DFT results

formula  system  theory  remark  result
ruthenium (0001) surface, bare before adsorption, with 4.0 × 10¹⁴ N atoms/cm² adsorbed  reaction NH3(g) → N(surface) + 3/2 H2(g), periodic surface cell, 0.76 nm² in area  r2SCAN+rVV10  this method missed its lab check  average reaction energy from zero to this coverage -0.25 eV
H-passivated Si(110) slab, one H per top Si atom, with 0.8 HCl per square nanometre adsorbed on it  reaction HCl(g) → HCl(surface, split or whole), periodic surface cell, 1.25 nm² in area  rev-vdW-DF2//r2SCAN+rVV10  r2SCAN+rVV10 missed its lab check on metals; a rebuilt layer, which a real surface needn't reach  average reaction energy from zero to this coverage -0.45 eV
hydroxylated bixbyite In2O3(111), with 3.4 bridging OH per nm², after replacing 1.1 OH per nm² by Cl  reaction OH(surface) + HCl(g) → Cl(surface) + H2O(g), periodic surface cell, 1.78 nm² in area  HSE06//r2SCAN+rVV10  not checked against measurements  average reaction energy from zero to this coverage -1.03 eV; mean reaction energy between 0.6 nm⁻² and this coverage -1.01 eV
copper (110) surface, bare before adsorption, with 2.8 × 10¹⁴ I atoms/cm² adsorbed  reaction I(g) → I(surface), periodic surface cell, 0.72 nm² in area  r2SCAN+rVV10  this method missed its lab check  average reaction energy from zero to this coverage -3.36 eV
Ge(100) slab with Cl surface coverage of 1.6 atoms per square nanometre, built from the bare p(2×2) surface with buckled dimers  reaction Cl(g) → Cl(surface), periodic surface cell, 1.28 nm² in area  HSE06//r2SCAN+rVV10  r2SCAN+rVV10 missed its lab check on metals  average reaction energy from zero to this coverage -3.41 eV
previously adsorbate-free (10-10) face of AlN loaded with 2.2 HCl per square nanometer  reaction HCl(g) → HCl(surface, split or whole), periodic surface cell, 0.93 nm² in area  RPBE//r2SCAN+rVV10  not checked against measurements  average reaction energy from zero to this coverage -3.05 eV; mean reaction energy between 1.1 nm⁻² and this coverage -3.23 eV
m-ZrO2(-111) with 4.5 bridging OH nm⁻², after Cl substitution of 0.8 OH nm⁻²  reaction OH(surface) + 1/2 Cl2(g) → Cl(surface) + 1/2 O2(g) + 1/2 H2(g), periodic surface cell, 1.33 nm² in area  HSE06//r2SCAN+rVV10  not checked against measurements  average reaction energy from zero to this coverage 0.99 eV
molybdenum (100) surface, bare before adsorption, with 5.1 × 10¹⁴ F atoms/cm² adsorbed  reaction 1/2 F2(g) → F(surface), periodic surface cell, 0.79 nm² in area  r2SCAN+rVV10  this method missed its lab check; r2SCAN+rVV10's magnetism here may be an artefact  average reaction energy from zero to this coverage -4.59 eV; mean reaction energy between 2.5 nm⁻² and this coverage -4.61 eV
initially bare amorphous HfO2, after replacing 5.0 O per nm² by 2 F each  reaction O(surface) + 2 HF(g) → 2 F(surface) + H2O(g), 1.20 nm² cell  r2SCAN+rVV10  not checked against measurements; a rebuilt layer, which a real surface needn't reach; one patch of a glass that a learned potential made  average reaction energy from zero to this coverage -2.17 eV; mean reaction energy between 2.5 nm⁻² and this coverage -1.86 eV
hydroxylated α-Al2O3(0001) (15.3 μ-OH nm⁻²) after adsorbing 4.4 HCl nm⁻²  reaction HCl(g) → HCl(surface, split or whole), periodic surface cell, 1.37 nm² in area  rev-vdW-DF2//r2SCAN+rVV10  not checked against measurements  average reaction energy from zero to this coverage -0.68 eV; mean reaction energy between 2.9 nm⁻² and this coverage -0.55 eV
aluminum (111) surface, bare before adsorption, with 10.9 × 10¹⁴ H atoms/cm² adsorbed  reaction H(g) → H(surface), periodic surface cell, 0.83 nm² in area  RPBE//r2SCAN+rVV10  r2SCAN+rVV10 missed its lab check; a rebuilt layer, which a real surface needn't reach  average reaction energy from zero to this coverage -2.08 eV
originally pristine β-phase Si3N4(10-10) surface that has adsorbed 1.5 HF per square nanometer  reaction HF(g) → HF(surface, split or whole), periodic surface cell, 1.32 nm² in area  r2SCAN+rVV10  not checked against measurements; a rebuilt layer, which a real surface needn't reach  average reaction energy from zero to this coverage -4.90 eV; mean reaction energy between 0.8 nm⁻² and this coverage -5.01 eV
single-layer MoS2 with 8.6 adsorbed Cl atoms per nm²  reaction Cl(g) → Cl(surface), periodic surface cell, 1.40 nm² in area  rev-vdW-DF2//r2SCAN+rVV10  not checked against measurements; a rebuilt layer, which a real surface needn't reach  average reaction energy from zero to this coverage -1.33 eV
initially bare (100) surface of TiN after replacing 5.6 N per nm² with 2 O each  reaction N(surface) + 2 H2O(g) → 2 O(surface) + NH3(g) + 1/2 H2(g), periodic surface cell, 0.71 nm² in area  RPBE//r2SCAN+rVV10  not checked against measurements; a rebuilt layer, which a real surface needn't reach  average reaction energy from zero to this coverage -1.65 eV; mean reaction energy between 2.8 nm⁻² and this coverage -2.05 eV
NiAl (110) surface, bare before adsorption, with 26.0 × 10¹⁴ O atoms/cm² adsorbed  reaction 1/2 O2(g) → O(surface), periodic surface cell, 0.92 nm² in area  r2SCAN+rVV10  this method missed its lab check; a rebuilt layer, which a real surface needn't reach  average reaction energy from zero to this coverage -4.13 eV; mean reaction energy between 17.3 nm⁻² and this coverage -4.03 eV
reconstructed, F-bearing fluorinated wurtzite ZnO(10-10) surface with 6.0 HF/nm² adsorbed  reaction HF(g) → HF(surface, split or whole), periodic surface cell, 1.34 nm² in area  rev-vdW-DF2//r2SCAN+rVV10  not checked against measurements; a rebuilt layer, which a real surface needn't reach  average reaction energy from zero to this coverage -1.12 eV; mean reaction energy between 4.5 nm⁻² and this coverage -1.62 eV
initially unpassivated, dimerized diamond (100) in the symmetric (2×1) structure, after adsorbing 23.7 oxygen atoms per nm²  reaction H2O(g) → O(surface) + H2(g), periodic surface cell, 1.01 nm² in area  r2SCAN+rVV10  this method missed its lab check on metals; a rebuilt layer, which a real surface needn't reach; r2SCAN+rVV10's magnetism here may be an artefact  average reaction energy from zero to this coverage -0.08 eV
initially bare InP(110), after adsorbing 12.2 Cl per nm²  reaction Cl(g) → Cl(surface), 1.47 nm² cell  rev-vdW-DF2//r2SCAN+rVV10  r2SCAN+rVV10 missed its lab check on metals; a rebuilt layer, which a real surface needn't reach  average reaction energy from zero to this coverage -3.00 eV
HF-adsorbed hydroxylated β-Ga2O3(010) (4.4 HF/nm² on a surface with 5.8 terminal and 5.8 bridging OH/nm²)  reaction HF(g) → HF(surface, split or whole), periodic surface cell, 1.37 nm² in area  HSE06//r2SCAN+rVV10  not checked against measurements  average reaction energy from zero to this coverage -1.06 eV; mean reaction energy between 2.9 nm⁻² and this coverage -1.11 eV
Ir(111), with a quarter layer of O in fcc hollows (2×2), after adsorbing 15.7 Cl per nm²  reaction 1/2 Cl2(g) → Cl(surface), periodic surface cell, 1.02 nm² in area  r2SCAN+rVV10  this method missed its lab check; a rebuilt layer, which a real surface needn't reach  average reaction energy from zero to this coverage -0.96 eV; mean reaction energy between 11.8 nm⁻² and this coverage -0.44 eV
rearranged form of amorphous SiO2 with F, after replacing 0.7 O per nm² by 2 F each  reaction O(surface) + 2 HF(g) → 2 F(surface) + H2O(g), 1.45 nm² cell  r2SCAN+rVV10  not checked against measurements; one patch of a glass that a learned potential made  average reaction energy from zero to this coverage -1.36 eV
reconstructed hydroxylated (0001) surface of hexagonal La2O3 with 10.0 of its OH groups per nm² replaced by bromine  reaction OH(surface) + 1/2 Br2(g) → Br(surface) + 1/2 O2(g) + 1/2 H2(g), periodic surface cell, 1.20 nm² in area  rev-vdW-DF2//r2SCAN+rVV10  not checked against measurements; a rebuilt layer, which a real surface needn't reach  average reaction energy from zero to this coverage 1.26 eV
initially bare rutile TiO2(110), after adsorbing 5.2 HBr per nm²  reaction HBr(g) → HBr(surface, split or whole), 1.15 nm² cell  r2SCAN+rVV10  not checked against measurements; sensitive to the slab's thickness  average reaction energy from zero to this coverage -0.99 eV; mean reaction energy between 3.5 nm⁻² and this coverage -0.25 eV
platinum (110) surface, bare before adsorption, with 6.9 × 10¹⁴ Cl atoms/cm² adsorbed  reaction Cl(g) → Cl(surface), periodic surface cell, 0.87 nm² in area  rev-vdW-DF2//r2SCAN+rVV10  r2SCAN+rVV10 missed its lab check; its electronic state is in doubt; r2SCAN+rVV10's magnetism here may be an artefact  average reaction energy from zero to this coverage -3.16 eV
nickel (111) surface, bare before adsorption, with 1.6 × 10¹⁴ S atoms/cm² adsorbed  reaction S(g) → S(surface), periodic surface cell, 0.62 nm² in area  RPBE//r2SCAN+rVV10  r2SCAN+rVV10 missed its lab check; its electronic state is in doubt  average reaction energy from zero to this coverage -4.56 eV
surface obtained from the bare (111) face of bixbyite-structured Y2O3 by exchanging 6.2 O per nm² for 2 Cl apiece  reaction O(surface) + Cl2(g) → 2 Cl(surface) + 1/2 O2(g), periodic surface cell, 1.94 nm² in area  HSE06//r2SCAN+rVV10  not checked against measurements; a rebuilt layer, which a real surface needn't reach  average reaction energy from zero to this coverage -1.32 eV